With PBEsol+U, we obtain for Sr2Co(BO3)2 (C2/m) a position of the strongest infrared absorption band of 1240 cm⁻¹, an integrated intensity of the strongest infrared absorption band of 2765 km/mol, a total integrated IR intensity of 8133 km/mol and a maximum polar LO phonon wavenumber of 1362 cm⁻¹.

Calculations on SrHfGeO5 (C2/c) (at 600 K) with r²SCAN yield a cubic anharmonicity of the forces at classical thermal amplitudes as a percentage of the harmonic term of 22, a percent 4-phonon contribution to τ⁻¹ of heat-carrying phonons of 24 and a wave-like tunneling share of κL in percent of 37.

Calculations on BaLaNbO6Zn (P1, #1) with r²SCAN yield an index of refraction (polarization at polar angle 18° from z, azimuth 139° from x) of 2.179, an index of refraction (polarization at polar angle 75° from z, azimuth −75° from x) of 2.191 and an index of refraction (polarization at polar angle 81° from z, azimuth 18° from x) of 2.219.

With r²SCAN, we obtain for Cs2LiVO4 (Cmc21) a powder d_eff of 1.95 pm/V, a largest second-harmonic generation d coefficient for all-parallel polarisations of 3.06 pm/V and a Miller's delta of 0.265 pm/V.

Calculations on Bi2Ca2Mg (Cmc21, #36) (at 300 K) with r2SCAN+rVV10 yield a cubic anharmonicity of the forces at classical thermal amplitudes as a percentage of the harmonic term of 19, a percent 4-phonon contribution to τ⁻¹ of heat-carrying phonons of 18 and a wave-like tunneling share of κL in percent of 9.

With r2SCAN+rVV10, we obtain for AlInSrTe4 (P4/nbm, #125) an atomic volume of 34.8 Å^3/atom.

With r2SCAN+U, we obtain for FeO5Sr2Y (Cmc21, #36) an avg. on-site spring constant k of Sr of 122 N/m, an avg. on-site spring constant k of Y of 245 N/m, an avg. on-site spring constant k of Fe of 314 N/m and an avg. on-site spring constant k of O of 151 N/m.

Calculations on Zr5Sn3Se (P63/mcm) with r²SCAN yield an upper limit of the phonon spectrum of 278 cm⁻¹, a DOS-weighted average phonon frequency ωav of 151 cm⁻¹, a Debye temperature from the mean phonon frequency of 290 K, a largest gap in the phonon spectrum of 0 cm⁻¹, a vibrational zero-point energy of 28.1 meV per atom and a constant-volume specific heat capacity at 298 K of 0.240 kJ/(kg K).

Calculations on SrHf(BO3)2 (R-3) with r²SCAN yield a constant-volume specific heat capacity at 298 K of 0.422 kJ/(kg K).

Calculations on AlInSe2 (I4/mcm, #140) with HSE06 + spin-orbit coupling yield a σ/τ (undoped, 300 K) of 35 ×10¹⁸ per Ω m s, a σ/τ (undoped, 600 K) of 37 ×10¹⁸ per Ω m s and a σ/τ (undoped, 900 K) of 41 ×10¹⁸ per Ω m s.

Calculations on AgAuSe3Te (P21/m, #11) with HSE06 + spin-orbit coupling yield an intrinsic carrier concentration at 300 K of 3.2e+16 cm⁻³, an intrinsic carrier concentration at 600 K of 1.5e+18 cm⁻³ and an intrinsic carrier concentration at 900 K of 8e+18 cm⁻³.

Calculations on Hf3NbO (Pm-3m, #221) with r²SCAN (remark: has imaginary modes; without LO-TO splitting) yield a highest Γ-point phonon frequency of 476 cm⁻¹.

With r2SCAN and PBEsol+U, we obtain for C2FeN7Sr6 (P21212, #18) a square of the largest thickness-shear coupling factor k of 4.5 %, a largest effective e31 of a substrate-clamped film of 0.50 C m⁻² and a largest energy harvesting figure of merit e31,f²/ε of 1.8 GPa.

Calculations on mobile electrons in AsCuNa2 (Cmcm, #63) with r2SCAN + spin-orbit coupling (remark: The undoped crystal's own electrons and holes change the coefficient by 10 μV/K or more up to 10¹⁸ per cm³ at 900 K, and the second set's often at heavier doping and lower temperature too. Those values hang on the gap, and on giving electrons and holes the same relaxation time. r2SCAN usually makes a gap too narrow. HSE06 gives these bands a gap of 1.27 eV) yield a thermopower at 300 K for a doping level of 1e+18 cm⁻³ of -412 μV/K, a thermopower at 300 K for a doping level of 1e+19 cm⁻³ of -226 μV/K, a thermopower at 300 K for a doping level of 1e+20 cm⁻³ of -103 μV/K and a thermopower at 300 K for a doping level of 1e+21 cm⁻³ of -35 μV/K.

Calculations on Ni2O7Sn2Sr (I4/mmm, #139) with r2SCAN+U and HSE06 yield a position of the strongest infrared absorption band of 432 cm⁻¹, an integrated intensity of the strongest infrared absorption band of 1974 km/mol, a total integrated IR intensity of 8167 km/mol and a maximum polar LO phonon wavenumber of 854 cm⁻¹.

Calculations on La4Cu4O4SeS3 (P4mm) with r²SCAN yield a constant-volume specific heat capacity at 298 K of 0.344 kJ/(kg K).